Simulation summary

At the scalar-relativistic r2SCAN level, a two-atom system of uncharged Re and Os in free space (lowest electronic state found, classical scattering, repulsive part of the potential, Re projectile on a stationary Os target, lab-frame energy) (remark: not checked against measurements) shows a nuclear stopping cross section (at 198 eV) of 502 eV Å², a nuclear stopping cross section (at 594 eV) of 1050 eV Å², a nuclear stopping cross section (at 1979 eV) of 2150 eV Å² and a nuclear stopping cross section (at 5937 eV) of 3820 eV Å².